| crystal | symmetry | functional | calculated band gap Eg [eV] |
|---|---|---|---|
| Ba2LaNbO6 | I4/m | TASK | 4.23 |